Simulation summary

r²SCAN gives Heusler MnCo2Si (space group Fm-3m) (+1% biaxial strain in the (001) plane, other dimensions held) a lowest Γ-point phonon frequency excluding acoustic modes (imaginary reported as negative) of 262.1 cm⁻¹.